Computed values

1. CoPd5Pb3BiSe4 (P1): r2SCAN formation enthalpy -0.38 eV/atom